BeZnTe2 (space group Pmc21) was studied in r2SCAN meta-GGA, where its mean electron effective mass equals 0.32 electron masses. KRhTe2 (space group C2/m) was studied in rev-vdW-DF2, where its calculated band gap equals 0.59 eV. Within optB86b-vdW, PbHg2SeTe2 (space group P3m1) (remark: doubtful: it includes the strain energy of another functional's geometry) is found to have a formation energy of -0.17 eV per atom. IrCu7 (space group P4/mmm) was studied in HSE06 hybrid DFT, where its calculated band gap equals 0.00 eV. Within r2SCAN meta-GGA, BiSbGeO5 (space group Cm) (+2.4% [001] uniaxial strain, lateral dimensions fixed) is found to have an energy relative to the unstrained cell of 3.270 meV/atom and a uniaxial stress, positive in tension of 2.879 GPa. Within GGA-PBEsol, Ba2SrNP (space group P4/mmm) (remark: without LO-TO splitting) is found to have a highest zone-center phonon frequency of 176 cm⁻¹. ScGe2TaO6 (space group Amm2) was studied in PET-MAD-S 1.6+D3(BJ) (machine-learned potential), where its volume equals 13.3 Å³ per atom. Within PBEsol+D3, CuAgIn2Se2Te2 (space group P1) (+1.5% shear, axes [010] and [100]) (remark: doubtful: the gap is so narrow that the bands may be crossed or inverted) is found to have a calculated band gap of 0.05 eV. Within r2SCAN+rVV10, Cd3Mn3Se4Te2 (space group P3m1) (same cell size and shape as Mg3Mn3Se4Te2) is found to have a net magnetic moment of 1.25 μB per atom. Within optPBE-vdW, CsCuSe (space group Cmcm) (+2.4% [100] uniaxial strain) is found to have a volume of 37.9 Å³ per atom. YInSc2B2N6 (space group Cm) was studied in r2SCAN meta-GGA (remark: doubtful), where its mean electron effective mass equals 0.59 electron masses. PdPtSn2 (space group Pmn21) was studied in HSE06 hybrid DFT, where its formation energy equals -0.68 eV per atom. Within r2SCAN+D3(BJ), InAlCl6 (space group C2) (-0.5% (001) biaxial strain) is found to have an energy relative to the unstrained cell of 0.299 meV/atom and a mean in-plane stress, positive in tension of -0.396 GPa. Within r2SCAN+D3(BJ)-ATM, RbCdInI6 (space group P312) is found to have a formation energy of -1.11 eV per atom. Within HSE06 hybrid DFT, RhPt2Zn (space group Cmmm) is found to have a formation energy of -0.39 eV per atom. Nb5In (space group P-62m) was studied in optB86b-vdW, where its volume equals 18.6 Å³ per atom. Within MACE-MPA-0 (machine-learned potential), C15 NbCr2 (+1% (001) biaxial strain) is found to have an energy relative to the unstrained cell of 2.166 meV/atom and a mean in-plane stress, positive in tension of 2.458 GPa. Within evGW0@PBEsol, Li2ClI (space group I-42d) is found to have a calculated smallest direct gap of 6.819 eV. Ta4Mo (space group P-1) was studied in PET-OMat-S (machine-learned potential), where its volume equals 17.7 Å³ per atom. Si3CGe2 (space group I-4m2) (-2.4% [110] uniaxial strain) was studied in BLYP, where its calculated band gap equals 0.00 eV. FeNiPd7 (space group Fmm2) was studied in EAM (force field), where its transverse speed of sound in a polycrystal equals 2.177 km/s and its elastic Debye temperature equals 302.6 K. V2In (space group I4/mmm) (-1% (001) biaxial strain) was studied in HSE06 hybrid DFT (remark: without LO-TO splitting), where its highest zone-center phonon frequency equals 330 cm⁻¹. Within HSE06 hybrid DFT, cuprous chromite (space group Cmcm) (+3% [100] uniaxial strain, lateral dimensions fixed) is found to have a calculated band gap of 3.21 eV. In experiments on unstrained CuCrO2 (R-3m), the band gap is 3.2 eV. SnFBr (space group C2/m) (at 8 GPa) was studied in DFT-LDA, where its lowest optical phonon at the zone centre (negative if imaginary) equals 53.51 cm⁻¹.